Within rev-vdW-DF2, ZnEt2 adsorbed on bare tetragonal W2N(001), of the β-Mo2N type (molecularly adsorbed at 0.68 per nm²) (remark: the surface is metastable, as it has a lower form; at best metastable, as a reacted form is lower in r2SCAN+rVV10) is found to have a shortest Zn(adsorbate)-W(surface) bond length of 2.67 Å.